DFT results

HCHO(ads) → HCO(ads) + H(ads) on the Ru(101̄5) surface
functional: rev-vdW-DF2
stretched C-H bond length in the TS geometry (bond breaking): 1.60 angstrom
magnitude of the imaginary vibrational wavenumber at the saddle point, slab kept rigid: 576 cm⁻¹
net Bader charge of the adsorbate at the transition state: -0.45 e
ΔZPE‡ (forward): -0.12 eV